Computed values

| formula | space group | case | theory | remark | highest-frequency Γ mode without LO–TO splitting [cm^-1] |
|---|---|---|---|---|---|
| CaGeO3 perovskite | Pnma | +1% uniaxial strain along [001], other dimensions held | DFT-PBEsol | without LO-TO splitting | 740 |